DFT results

compound; case; theory; remark; core-level In 3d binding-energy shift (relative to its element's mean in the defect-free film) [eV]
amorphous InGaZnO4 of low density (5.24 g/cm³); "In atom (neighbours O at 2.11, 2.13, 2.19, 2.41 and 2.41 Å; H at 1.92 Å; nearest metal Ga at 2.97 Å; 1.92 Å from the defect) at an O vacancy holding two H (charge 0; as two H on metals; the missing O was bonded to 2 In and 2 Zn; nearest metals Zn at 2.1 Å, In at 2.2 Å, Zn at 2.6 Å, In at 3.2 Å and Ga at 3.4 Å)"; LAK ΔSCF on r2SCAN geometries; "not checked against measurements; a learned potential made the glass; includes a lasting rearrangement of the glass"; 0.57